DFT results

a learned potential, Reuss's bound at 300 K, on a structure that the potential relaxed and DFT didn't predicts that BeNi4B4 (C2/c, monoclinic) has a Reuss bulk modulus at 300 K from a machine-learning interatomic potential of 226.8 GPa.

r2SCAN predicts that ZnCuRa2 (R3m, rhombohedral) has a volume per atom of 40.4 Å^3/atom.